hybrid DFT (HSE06) gives ordered PbSi0.5Ge0.5O4 [Pm] (remark: doubtful: it includes the strain energy of another functional's geometry) an energy of mixing from PbSiO4 and PbGeO4 in the Pmn21 structure of 2.761 meV/atom.
DFT-PBE gives a neutral interstitial F atom (F_i) in alpha-AlLiO2 (under -0.75% of biaxial strain in the (0001) plane ({111} on the underlying cubic axes), 28-atom cell, from the pure elements) (remark: doubtful: it includes the strain energy of another functional's geometry) a formation energy of 3.0 eV.
DFT-PBEsol predicts that Y3NbO7 [Cmcm] has a volume of 13 Å³ per atom.
DFT-PBEsol gives a neutral N vacancy (V_N) (next to 1 Hf and 5 Zr) in hafnium zirconium niobium nitride (HfZr3NbN5) [Cm] (30-atom cell) a density of states within about 0.4 eV of the Fermi level of 0.358 states/eV per atom.